First-principles data

Compound, Symmetry, Method, Nb-site V_zz [×10²¹ V/m²], Nb-site field-gradient asymmetry parameter, Nb quadrupolar coupling constant C_Q (absolute value) [MHz], Highest Nb NQR frequency [MHz], V-site V_zz [×10²¹ V/m²], V-site field-gradient asymmetry parameter
VNb2Si2, P4/mbm, r2SCAN, 1.58, 0.07, 12.2, 2.04, 1.07, 0.00